Simulation summary

According to Stillinger-Weber (force field), rhombohedral ZnCdSeTe (R3m) (biaxially strained by +2.4% in the (10-10) plane, cell otherwise fixed) has an energy difference ΔE with respect to the unstrained lattice of 12.52 meV/atom and a mean in-plane stress σ_∥ (positive = tensile) of 2.879 GPa.